- MgCdS2 in R3m, No. 160, +1% uniaxial strain along [0001]: r2SCAN mean ε_trans -0.296 %
- TiAg2 in P6/mmm, No. 191: MS2 theoretical energy band gap 0.00 eV